First-principles data

[r2SCAN+rVV10] α-As4S4(20-1) surface: surface formation energy = 0.20 J m⁻²
[r2SCAN] V8N(100) surface in P42/mnm: surface formation energy = 2.93 J m⁻²
[r2SCAN] MgHgCd2Se4(102) surface in I-42m: surface formation energy = 0.36 J m⁻²
[r2SCAN+rVV10] orthorhombic KCaCl3(001) surface: surface formation energy = 0.41 J m⁻²
[RPBE] In5Sn6(041) surface in C2/m: surface formation energy = 0.21 J m⁻²
[r2SCAN] Sc5Ge3N(10-11) surface in P63/mcm: surface formation energy = 1.52 J m⁻²
[r2SCAN] FeNi4Zn3(104) surface in P4/mmm: surface formation energy = 1.77 J m⁻²
[r2SCAN] Ti4Pb(110) surface in I4/m: surface formation energy = 1.60 J m⁻²
[r2SCAN] Sm6NpO12(0001) surface in R-3: surface formation energy = 0.86 J m⁻²
[r2SCAN+rVV10] beta-pyrochlore CsOs2O6(311) surface: surface formation energy = 1.05 J m⁻²
[r2SCAN] La2Si3O9(10-1) surface in C2/c: surface formation energy = 0.60 J m⁻²
[r2SCAN] NpPd8(301) surface in I4/mmm: surface formation energy = 1.42 J m⁻²
[r2SCAN] Zr4CN in Imma, (101) surface: surface formation energy = 1.88 J m⁻²
[r2SCAN] ZnSO4(001) surface in I-4: surface formation energy = 0.62 J m⁻²
[r2SCAN] Cs2HgIBr3(10-1) surface in P21/m: surface formation energy = 0.07 J m⁻²
[r2SCAN] Au2Ge in Pbcn, (110) surface: surface formation energy = 0.48 J m⁻²
[r2SCAN] Ti3Ta2B6 in Cmmm, (010) surface: surface formation energy = 3.23 J m⁻²
[r2SCAN] NdPt3 in Pm-3m, (210) surface: surface formation energy = 1.47 J m⁻²
[r2SCAN] Y7Pd8AuBi8(110) surface in F-43m: surface formation energy = 0.99 J m⁻²
[r2SCAN+rVV10] SrMg2Cl6 in P-31m, (10-11) surface: surface formation energy = 0.36 J m⁻²
[PBEsol] Zr5N2(11-1) surface in C2/c: surface formation energy = 2.08 J m⁻²
[r2SCAN+rVV10] BaRhAs2 in Cmcm, (010) surface: surface formation energy = 0.78 J m⁻²
[r2SCAN+rVV10] Cu15Hg8ReSi8Te24S8(101) surface in P1: surface formation energy = 0.43 J m⁻²
[r2SCAN] Ta7Nb8PbC16(031) surface in P-1: surface formation energy = 1.25 J m⁻²